{"compound": "Fe4As2O9", "space_group": "P321, No. 150", "system": "element: Li", "method": "r²SCAN+U", "Li intercalation capacity [mAh/g]": 51}
{"compound": "K2VO8P2", "space_group": "P4bm, No. 100", "method": "r²SCAN+U", "Li intercalation capacity [mAh/g]": 82}